Simulation summary

UNi5Si3 in P4/mmm
functional: HSE03
density of states within about 0.2 eV of the Fermi energy: 0.406 states/eV per atom
spin polarization ratio near the Fermi energy: -0.28 %
maximum atom-resolved spin moment: 1.992 Bohr magnetons

tetragonal CaIn2As in P4/mmm
functional: AM05
density of states within about 0.2 eV of the Fermi energy: 0.390 states/eV per atom
average band velocity magnitude at E_F: 7.966 10⁵ m/s

NbMnGa in P63/mmc
functional: PBEsol
density of states within about 0.2 eV of the Fermi energy: 0.749 states/eV per atom
maximum atom-resolved spin moment: 2.442 Bohr magnetons
E_MCA (positive: easy axis, negative: easy plane): 0.019 meV/atom
K_MCA (> 0 for an easy axis): 0.211 MJ/m³
orbital moment of the most magnetic element: 0.040 Bohr magnetons
G_Hill: 69.54 GPa

tetragonal Mn2Au3 in I4/mmm, +3% biaxial strain parallel to (001)
functional: TM
density of states within about 0.2 eV of the Fermi energy: 0.394 states/eV per atom
spin polarization ratio near the Fermi energy: -21.71 %
maximum atom-resolved spin moment: 3.923 Bohr magnetons

MoSi2-type Ti2Pd in I4/mmm, [001] axis strained uniaxially by +1.5%
functional: HSE06
density of states within about 0.2 eV of the Fermi energy: 0.469 states/eV per atom
average band velocity magnitude at E_F: 5.688 10⁵ m/s

hexagonal Ba4Pt2AuZn in P-6m2
functional: PBEsol
remark: doubtful: the average over energy may be far from the value at the Fermi level itself, and can even change the other way
density of states within about 0.2 eV of the Fermi energy: 0.741 states/eV per atom

CuZn4O5 in Immm
functional: BEEF-vdW
density of states within about 0.2 eV of the Fermi energy: 0.230 states/eV per atom
spin polarization ratio near the Fermi energy: -79.42 %
maximum atom-resolved spin moment: 0.567 Bohr magnetons

trigonal Ta2VWN4 in P3m1, (0001) in-plane biaxial strain of -3.6%, no out-of-plane cell relaxation
functional: WC
density of states within about 0.2 eV of the Fermi energy: 0.226 states/eV per atom

Pd5In in C2/m, on the lattice of Pd5Ag
functional: HSE06
density of states within about 0.2 eV of the Fermi energy: 0.441 states/eV per atom

rhombohedral MgHg3S2Se2 in R-3m
functional: PBEsol
density of states within about 0.2 eV of the Fermi energy: 0.408 states/eV per atom

monoclinic MoOBr2 in C2/m
functional: r2SCAN+rVV10
density of states within about 0.2 eV of the Fermi energy: 0.385 states/eV per atom

NiCo3Ge3Si in R3, -0.8% biaxial strain in the (10-10) plane
functional: HSE12s
density of states within about 0.2 eV of the Fermi energy: 0.259 states/eV per atom
energy difference ΔE with respect to the unstrained lattice: 1.638 meV/atom
average in-plane normal stress (+ tensile, − compressive): -2.902 GPa

rhombohedral Cu2NiSn in R3m, at 5 gigapascals
functional: HSE06
density of states within about 0.2 eV of the Fermi energy: 0.310 states/eV per atom

HfCo2NiSi5 in P3m1
functional: SOGGA
density of states within about 0.2 eV of the Fermi energy: 0.392 states/eV per atom

Sc4FeIr in P4/mmm
functional: r2SCAN
density of states within about 0.2 eV of the Fermi energy: 0.559 states/eV per atom

Gd3Pd3AlGa2 in Amm2, on the lattice of Gd3Ni3AlGa2
functional: PBEsol
density of states within about 0.2 eV of the Fermi energy: 0.706 states/eV per atom
spin polarization ratio near the Fermi energy: -4.27 %
maximum atom-resolved spin moment: 6.803 Bohr magnetons

rhombohedral Si4CSn3 in R3m, at 3 gigapascals
functional: r2SCAN
density of states within about 0.2 eV of the Fermi energy: 0.151 states/eV per atom

orthorhombic Pd3Cu3Sn2 in Pmmm, with the lattice vectors of Ni3Cu3Sn2
functional: rev-vdW-DF2
density of states within about 0.2 eV of the Fermi energy: 0.361 states/eV per atom

RuPt2Ni2Ga5 in P4mm, at 6 GPa
functional: PBEsol
density of states within about 0.2 eV of the Fermi energy: 0.404 states/eV per atom

orthorhombic MgTiAg4 in Cmmm, [100] axis strained uniaxially by +1.5%
functional: HSE06
density of states within about 0.2 eV of the Fermi energy: 0.344 states/eV per atom
energy difference ΔE with respect to the unstrained lattice: 2.008 meV/atom
tension-positive uniaxial stress: 2.395 GPa

monoclinic HfTiAu2 in C2/m, [100] axis strained uniaxially by +3.6%
functional: LDA
density of states within about 0.2 eV of the Fermi energy: 1.001 states/eV per atom
spin polarization ratio near the Fermi energy: 17.50 %
maximum atom-resolved spin moment: 0.779 Bohr magnetons

tetragonal MnFe5Ga4 in P4/mmm, +2.25% [100]/[001] shear strain
functional: OFR2
density of states within about 0.2 eV of the Fermi energy: 1.076 states/eV per atom
spin polarization ratio near the Fermi energy: -33.06 %
maximum atom-resolved spin moment: 2.352 Bohr magnetons

tetragonal Mn4Co2SiGe in P-4m2
functional: LDA
density of states within about 0.2 eV of the Fermi energy: 0.806 states/eV per atom
spin polarization ratio near the Fermi energy: 92.04 %
maximum atom-resolved spin moment: 2.505 Bohr magnetons

rhombohedral Si3Ge6C in R3m, [0001] axis strained uniaxially by +1%
functional: PBEsol
density of states within about 0.2 eV of the Fermi energy: 0.073 states/eV per atom
energy difference ΔE with respect to the unstrained lattice: 1.042 meV/atom
tension-positive uniaxial stress: 1.752 GPa

orthorhombic LaTiO3 in Imma
functional: HSEsol
density of states within about 0.2 eV of the Fermi energy: 0.338 states/eV per atom

tetragonal Hf2Ti2IrCu in P4/mmm, (001) in-plane biaxial strain of -3.6%, no out-of-plane cell relaxation
functional: TM
density of states within about 0.2 eV of the Fermi energy: 0.457 states/eV per atom

tetragonal Ir3Al in I4/mcm, -1% biaxial strain parallel to (001)
functional: PBEsol
density of states within about 0.2 eV of the Fermi energy: 0.744 states/eV per atom
energy difference ΔE with respect to the unstrained lattice: 4.023 meV/atom
average in-plane normal stress (+ tensile, − compressive): -5.041 GPa

orthorhombic HfVN2 in Pmmn
functional: MS2
remark: not the ground state; doubtful
density of states within about 0.2 eV of the Fermi energy: 0.568 states/eV per atom

ZrV2N in Cmmm, at 15 GPa
functional: r2SCAN
density of states within about 0.2 eV of the Fermi energy: 0.824 states/eV per atom
average band velocity magnitude at E_F: 2.381 10⁵ m/s

CrSeS in P3m1
functional: r2SCAN+rVV10
density of states within about 0.2 eV of the Fermi energy: 0.506 states/eV per atom
average band velocity magnitude at E_F: 4.204 10⁵ m/s
spin polarization ratio near the Fermi energy: 57.17 %
G_Hill: 24.45 GPa
E_Hill: 62.82 GPa
elastic constant C11: 121.7 GPa

LaCo2B2 in I4/mmm, on the lattice of LaTi2B2
functional: HSE06
density of states within about 0.2 eV of the Fermi energy: 0.366 states/eV per atom

La2GaO2 in I4/mmm
functional: HSE06
density of states within about 0.2 eV of the Fermi energy: 0.796 states/eV per atom